Simulation summary

- Cu3VS3Se [R3m]: vdW-DF3-opt1 me* 1.61 m_0
- BiMoN3 [Pmc2_1]: PBEsol (remark: doubtful) me* 1.00 m_0
- LaAgCdAs2 [P3m1]: optB88-vdW me* 0.06 m_0
- Ga3BP4 [Amm2]: v2-sregTM (remark: doubtful) me* 0.37 m_0
- Sr2CAs2ClBr [Cm]: PBEsol (remark: doubtful) me* 2.20 m_0
- MgCdZnTe3 [Imm2]: optPBE-vdW me* 0.10 m_0
- BeCd2Se3 [Cc]: PBEsol me* 0.12 m_0
- KScS2 [P-3m1]: r2SCAN me* 0.86 m_0
- MgHgS2 [Pmc21]: r2SCAN me* 0.20 m_0
- Cs4Na2Li2Te3Se [Fmm2]: r2SCAN me* 0.27 m_0
- Pb3Zn2Te5 [R3m]: r²SCAN+rVV10 me* 0.20 m_0
- LiSrP [P4/nmm]: PBEsol me* 0.18 m_0
- YTlSe2 [P6_3/mmc]: TASK me* 0.45 m_0
- CsAgC2 [P4/mmm]: HLE16 me* 0.66 m_0
- Fr2Ga2Sb2O [C2/m]: PBEsol (remark: doubtful: the gap is so narrow that the bands may be inverted) me* 0.18 m_0
- ordered Li3Sb0.75As0.25 [Pm-3m]: LDA me* 0.35 m_0
- LaIn2BiTeS3 [Pm]: r2SCAN me* 0.19 m_0
- Ba4SnGeSeS7 [P1]: vdW-DF3-opt1 me* 0.45 m_0
- K2LiIrCl6 [I4/m]: PBEsol me* 1.19 m_0
- Ga2Al3P4As [Imm2]: PBEsol (remark: doubtful) me* 0.37 m_0
- NaK2Br3 [I4/mmm]: HSE06 me* 0.37 m_0
- BaAg2SiS4 [I-42m]: MS1 me* 0.26 m_0
- Al3PO7 [R3m]: TASK me* 0.47 m_0
- ordered Cd0.8Zn0.2Se0.2Te0.8 [I-4m2]: r2SCAN me* 0.09 m_0